Simulation summary

formula & system & method & remark & net magnetic moment of the simulation cell (spin only) [μB] \\
\hline
Bi$_{2}$InSbS$_{2}$Te$_{4}$ & Mg on the Bi site (MgBi) (site 2 of 2) in a sheet, 1/4 substitution & DFT-r2SCAN & doubtful & 1 \\